Simulation summary

Rh₂PdS₄ in Fd3̄m, No. 227 by r2SCAN meta-GGA => mean net atomic charge of Pd from Bader analysis 0.33 e, mean net atomic charge of Rh from Bader analysis 0.59 e, mean net atomic charge of S from Bader analysis -0.38 e
GaInZnTe₂Se₂ in P1, No. 1 by r2SCAN+rVV10 => dNN(Ga–Se) 2.43 angstrom, dNN(Zn–Se) 2.46 angstrom, dNN(In–Se) 2.61 angstrom, dNN(Ga–Te) 2.62 angstrom
FeOTe in Pmma by r2SCAN+rVV10 => mean net atomic charge of Fe from Bader analysis 1.42 e, mean net atomic charge of O from Bader analysis -1.29 e, mean net atomic charge of Te from Bader analysis -0.13 e
Bi₂NiZr₄ in I4/mcm, No. 140 by r2SCAN meta-GGA => number of 6p electrons per bismuth atom in filled states 3.6, normalized first moment of the occupied Bi 6p projected density of states about EF -2.89 eV
WPd6Ga in P4/mmm by r2SCAN meta-GGA => second-order elastic constant C11 284 GPa, second-order elastic constant C12 163 GPa, second-order elastic constant C13 159 GPa, second-order elastic constant C33 275 GPa, second-order elastic constant C44 92.8 GPa, second-order elastic constant C66 108 GPa
Pr₄Se₃O₁₀F₆ in C2/c, No. 15 by r2SCAN meta-GGA => dNN(Se–O) 1.64 angstrom, dNN(Pr–F) 2.37 angstrom
CuZnSn2As4 in I-4 by r2SCAN+rVV10 => mean net atomic charge of Cu from Bader analysis 0.23 e, mean net atomic charge of Zn from Bader analysis 0.53 e, mean net atomic charge of Sn from Bader analysis 0.77 e, mean net atomic charge of As from Bader analysis -0.58 e
AlCuPd₁₄ in Amm2, No. 38 by r2SCAN meta-GGA => E_form -0.16 eV atom⁻¹
LiYb2OsO6 in P21/c by r2SCAN meta-GGA => mean net atomic charge of Li from Bader analysis 0.90 e, mean net atomic charge of Yb from Bader analysis 2.11 e, mean net atomic charge of Os from Bader analysis 2.32 e, mean net atomic charge of O from Bader analysis -1.24 e
SrMg2N2 in P-3m1 by r2SCAN meta-GGA => bulk modulus B0 102 GPa
Sn₃Ni₂La₃ in Cmcm, No. 63 by r2SCAN meta-GGA => 400–700 nm absorption cross section per volume of a sphere in water in the small-particle limit 15 μm²/μm³, 700–1350 nm absorption cross section per volume of a sphere in water in the small-particle limit 5.5 μm²/μm³
NdTe₂Se in Cmcm, No. 63 by r2SCAN+rVV10 => second-order elastic constant C44 15.4 GPa, second-order elastic constant C55 58.7 GPa, second-order elastic constant C66 16.0 GPa
NpCl₂F₅ in P1̄, No. 2 by r2SCAN+rVV10 => effective mass of holes in the a direction 0.33 m0, mh* (14° from b*) 5.1 m0
NpScO₄ in Cmmm, No. 65 by r2SCAN+U => number of 3d electrons per scandium atom in filled states 1.1, occupied Sc 3d band center relative to the valence band maximum -3.68 eV, number of 6d electrons per neptunium atom in filled states 1.5, occupied Np 6d band center relative to the valence band maximum -4.15 eV, number of 5f electrons per neptunium atom in filled states 3.6, occupied Np 5f band center relative to the valence band maximum -1.72 eV
Al₄CoSc₂Ge₂ in I4/mmm, No. 139 by r2SCAN meta-GGA => 400–700 nm absorption cross section per volume of a sphere in water in the small-particle limit 11 μm²/μm³, 700–1350 nm absorption cross section per volume of a sphere in water in the small-particle limit 5.5 μm²/μm³
Ga₂CuRh₄V in P4/mmm, No. 123 by r2SCAN meta-GGA => main component Vzz of the EFG tensor at Cu 0.23 ×10²¹ V/m², quadrupole asymmetry parameter for copper 0.58, absolute value of the nuclear quadrupole coupling constant of copper 1.22 MHz, max. NQR freq. (Cu) 0.644 MHz
In₄Pd₄Ba₃ in Immm, No. 71 by r2SCAN meta-GGA => number of 5p electrons per indium atom in filled states 2.3, normalized first moment of the occupied In 5p projected density of states about EF -2.35 eV
RbVBP₂O₉H in P2₁/c, No. 14 by r2SCAN+U => distance to the convex hull 0.0 meV per atom, ρ_calc 3.15 g/cm³
Ru₅V₂Ge in Pbam, No. 55 by r2SCAN meta-GGA => intensity reflection coefficient at 450 nm 67 %, intensity reflection coefficient at 550 nm 66 %, intensity reflection coefficient at 633 nm 65 %, intensity reflection coefficient at 650 nm 66 %
Mg₃Ba₄ in R3̄m, No. 166 by r2SCAN meta-GGA => dNN(Ba–Mg) 3.68 angstrom
PaBa₂RbO₅ in Immm, No. 71 by r2SCAN meta-GGA => absolute value of the nuclear quadrupole coupling constant of barium 61.6 MHz, max. NQR freq. (Ba) 32.0 MHz, main component Vzz of the EFG tensor at Pa -27.0 ×10²¹ V/m², quadrupole asymmetry parameter for protactinium 0.80
AgTi₂As₃O₁₂ in R3̄c, No. 167 by r2SCAN meta-GGA => distance to the convex hull 0.0 meV per atom, cohesive energy Ec 4.95 eV atom⁻¹, ρ_calc 4.01 g/cm³
UCaRbBr₆ in P3̄1c, No. 163 by r2SCAN+U => distance to the convex hull 16 meV per atom, ρ_calc 3.83 g/cm³
InAu₈Ag₂ in C2/m, No. 12 by r2SCAN meta-GGA => bulk modulus B0 123 GPa